{"compound": "stannite Cu2CdGeS4", "method": "HLE17", "hole conductivity effective mass (directional harmonic mean) [m0]": 0.613}